Calculated properties

Compound, Symmetry, System, Theory, Remark, Electron affinity [eV], measured
VTaO5(010) slab, P2_1/m, 9.3 Å film, PBE, -, 5.21, -
AlInS3(10-10) slab, P6_3/mmc, 10.2 Å film, HSE06@PBE, -, 4.36, -
LiAsSe2(110) slab, C2/m, 5.4 Å film, HSE06+D3(BJ), -, 4.76, -
α-quartz germanium dioxide(0001) slab, -, 17.1 Å film, r2SCAN+SOC, -, 4.89, -
lead bromide, R-3m, "2D sheet, 3 layers", LDA, -, 4.68, -
HfSiC2, P3m1, "(11-20) surface, 8.3 Å film", PBEsol, -, 3.09, -
beta-TaNO, P21/c, "(001) surface, 5.1 Å film", rSCAN, -, 4.94, -
ThBaTe4(110) slab, C2/m, 17.1 Å film, r2SCAN, -, 4.71, -
GeCr2SiSe6, R3, "sheet, 1 layer", r2SCAN, -, 4.67, -
ordered AlP0.5As0.5(11-20) slab, P3m1, 7.8 Å film, PBEsol, -, 3.97, -
rock-salt CsF, Fm-3m, "(110) surface, 17.1 Å film", PBEsol, -, 0.74, -
KHgSb, P63/mmc, "(11-20) surface, 9.6 Å film", revPBE+D3(BJ), -, 2.96, -
cuprite (cuprous oxide), -, "(111)-oriented surface, 4.9 Å film", r2SCAN, -, 4.28, "Cu2O (cuprite, Pn-3m): electron affinity = 3.1 eV (300 K, approximate)"
MoWSe3Te, C2/m, "2D sheet, 2 layers", r2SCAN, -, 3.64, -
Hg2MgS3(11-20) slab, P3m1, 8.2 Å film, LAK, -, 4.37, -
ZnMg2O3(001) slab, Immm, 4.5 Å film, PBE, -, 3.52, -
MgBaSi(100) slab, P4/nmm, 4.6 Å film, PBEsol, -, 1.64, -
PdBa2O3(010) slab, Immm, 4.1 Å film, r2SCAN+rVV10, -, 2.13, -
ordered Cs0.5Rb0.5F(11-20) slab, R-3m, 8.4 Å film, PBE+D3, -, 0.90, -
ordered In0.5Ga0.5Se, R3m, "2D sheet, 1 layer", PBE0@PBE, doubtful, 3.66, -
SrNaAs(10-10) slab, P-62m, 6.7 Å film, PBEsol, -, 2.66, -
CuPt-ordered Ga0.5Al0.5As(11-20) slab, -, 6.0 Å film, PBEsol, -, 5.01, -
zinc-blende beryllium sulfide(110) slab, -, 10.3 Å film, r2SCAN, -, 3.33, -
BiSbSe2Te, R3m, "sheet, 3 layers", HSE06@PBE, -, 4.60, -